r²SCAN+rVV10 gives Ca-Sn co-doped wurtzite AlN with 25% Ca and 25% Sn on the cation sites (stress-free, one quasi-random Al24Ca12Sn12N48 cell) a (Z*$_{11}$ + Z*$_{22}$)/2 of N, mean, with axis 3 along c of -2.64 e and a Z*$_{33}$(N), mean, with axis 3 along c of -2.75 e.